Computed values

We ran r2SCAN on RbBiO3 [R-3] and found that its atomic volume is 18.4 A^3/atom. When tetragonal Pd$_{8}$AuAl [P4/m, tetragonal] is calculated with r2SCAN, the atomic volume is 15.0 A^3/atom. We ran r2SCAN on hexagonal InAl$_{2}$N$_{3}$ [P6$_{1}$, hexagonal] and found that its density is 4.91 g cm⁻³, its formation energy ΔE$_{cp}$ relative to the most competing phases is 39 meV/atom and its cohesive energy of the solid is 5.08 eV atom⁻¹. We ran r2SCAN+rVV10 on LiBiSe2 [R-3m] and found that its atomic volume is 23.9 A^3/atom. When Ba21OSe6S8F12 [P31m] is calculated with r2SCAN, the density is 4.70 g cm⁻³, the formation energy ΔE$_{cp}$ relative to the most competing phases is 30 meV/atom and the cohesive energy of the solid is 5.04 eV atom⁻¹. We ran r2SCAN+rVV10 on tetragonal PbCdZn$_{4}$BeIn$_{8}$Se$_{20}$ [I-4, tetragonal] and found that its total magnetic moment per atom is 0.00 μ_B/atom. When the (110) surface of CaBi2O4 [C2/c] is calculated with r2SCAN, the specific surface energy is 0.31 J/m2. When a hydrogen interstitial in tetragonal CaTb$_{2}$S$_{4}$ [I-42d, tetragonal] is calculated with the study of a defect (r2SCAN, against HSE06's band edges), the defect formation energy of interstitial hydrogen in the +1 charge state for E$_{F}$ at the top of the valence band is 0.22 eV and the ΔE$_{f}$ of the defect at midgap under optimal growth conditions for its formation is 1.75 eV. We ran HSE06 on triclinic HfZrO$_{4}$ [P-1, triclinic] and found that its calculated energy band gap is 5.38 eV. When FeCo7Cu2Te2 [P3m1] is calculated with r2SCAN, the density is 7.80 g cm⁻³, the formation energy ΔE$_{cp}$ relative to the most competing phases is 85 meV/atom, the cohesive energy of the solid is 4.17 eV atom⁻¹ and the D(E$_{F}$) is 0.62 per eV per atom. When the orthorhombic TaCoSi(012) surface [Pnma, orthorhombic] (spin polarisation off) is calculated with r2SCAN, the electron work function is 4.38 eV. When monoclinic ScAg$_{3}$Hg$_{2}$ [C2/m, monoclinic] is calculated with r2SCAN, the density is 11.09 g cm⁻³, the formation energy ΔE$_{cp}$ relative to the most competing phases is 47 meV/atom, the cohesive energy of the solid is 2.40 eV atom⁻¹ and the D(E$_{F}$) is 0.31 per eV per atom. When orthorhombic TiMoAl$_{2}$Si$_{2}$ [Pmma, orthorhombic] is calculated with r2SCAN, the calculated energy band gap is 0.00 eV. We ran r2SCAN, harmonic on cubic Ag$_{3}$TaTe$_{4}$ [P-43m, cubic] and found that its r2SCAN wavenumber of the lowest Γ-point optical phonon (negative when imaginary) is 36 1/cm, its highest Γ-point phonon frequency without LO-TO splitting (r2SCAN) is 199 1/cm, its lowest phonon frequency at cell-doubling wave vectors from r2SCAN (negative values denote imaginary modes) is 17 1/cm, its wavenumber of the largest imaginary mode at the r²SCAN level (written as negative, 0 if absent) is 0 1/cm, its upper limit of the r2SCAN phonon spectrum is 203 1/cm and its mean phonon wavenumber at the r²SCAN level is 109 1/cm. We ran r2SCAN on orthorhombic LuVO$_{4}$ [Cmcm, orthorhombic] and found that its formation enthalpy is -3.17 eV atom⁻¹. We ran r2SCAN on FeB-type ZrGe and found that its formation enthalpy is -0.88 eV atom⁻¹. We ran r2SCAN+rVV10 on Li6MgTe4 [P42/nmc] and found that its shear elastic modulus is 16 GPa and its modulus of elasticity in tension is 40 GPa. When orthorhombic Hf$_{2}$GaAl [Amm2, orthorhombic] is calculated with r2SCAN, the bulk modulus B is 128 GPa. We ran r2SCAN on orthorhombic Co$_{2}$Ni$_{3}$Zn$_{2}$Ga$_{2}$Ge$_{2}$ [Immm, orthorhombic] and found that its maximum atomic magnetic moment μ$_{max}$ is 1.32 μB and its energy advantage of parallel spin alignment over the best alternative arrangement is -23.1 meV per magnetic atom. When the trigonal Cu$_{3}$Be$_{5}$Fe$_{2}$O$_{5}$(01-13) surface [P3m1, trigonal] is calculated with r2SCAN, the specific surface energy is 1.49 J/m2. We ran r2SCAN on triclinic PbHf$_{4}$Zr$_{3}$O$_{16}$ [P1, triclinic] and found that its bulk modulus B is 191 GPa. We ran SCAN on tetragonal Ba$_{3}$SiTe$_{5}$ [P4/ncc, tetragonal] and found that its atomic volume is 37.8 A^3/atom. When the orthorhombic Cr$_{3}$B$_{4}$(150) surface [Immm, orthorhombic] is calculated with r2SCAN, the specific surface energy is 2.61 J/m2. We ran r2SCAN+rVV10 on monoclinic RbNaLi$_{6}$Si$_{8}$O$_{20}$ [C2/m, monoclinic] and found that its largest {hkl} Wulff area fraction is 59 %, its flatness of the Wulff construction is 3.33, its elongation of the Wulff shape is 1.12, its sphericity of the Wulff shape is 0.70 and its E$_{f}$ of a 5 nm nanoparticle is -2.728 eV atom⁻¹. When β-HfMo$_{2}$O$_{8}$ [C2/c, monoclinic] is calculated with HSE06, the calculated energy band gap is 4.38 eV. We ran r2SCAN on the orthorhombic ZnBeAlPN$_{4}$(110) surface [Pna2$_{1}$, orthorhombic] and found that its specific surface energy is 1.95 J/m2. We ran r2SCAN+U on monoclinic NiGa$_{2}$O$_{4}$ [P2$_{1}$/m, monoclinic] and found that its total magnetic moment per atom is 0.00 μ_B/atom. We ran HSE06+D3 on monoclinic Cd$_{5}$Zn(OH)S$_{5}$Cl [Pm, monoclinic] and found that its atomic volume is 21.5 A^3/atom. We ran DD-RSH-CAM, as a correction to r2SCAN on the monoclinic SrCa$_{3}$N$_{2}$F$_{2}$(010) surface [P2/c, monoclinic] and found that its ionisation potential of the most stable crystal face calculated with DD-RSH-CAM is 2.44 eV and its DD-RSH-CAM electron affinity is -1.27 eV. We ran r2SCAN on tetragonal ZrPt$_{8}$Be$_{4}$ [I4/mmm, tetragonal] and found that its density is 15.69 g cm⁻³, its cohesive energy of the solid is 5.77 eV atom⁻¹ and its D(E$_{F}$) is 0.346 per eV per atom. We ran r2SCAN on monoclinic Na$_{8}$Ta$_{9}$N$_{18}$ [C2/m, monoclinic] and found that its density is 7.98 g cm⁻³, its formation energy ΔE$_{cp}$ relative to the most competing phases is 55 meV/atom, its cohesive energy of the solid is 5.82 eV atom⁻¹ and its D(E$_{F}$) is 0.29 per eV per atom. When rhombohedral Li$_{2}$SrSn$_{2}$Te$_{4}$ [R-3m, rhombohedral] is calculated with r2SCAN, the density is 5.07 g cm⁻³, the formation energy ΔE$_{cp}$ relative to the most competing phases is 53 meV/atom and the cohesive energy of the solid is 3.20 eV atom⁻¹.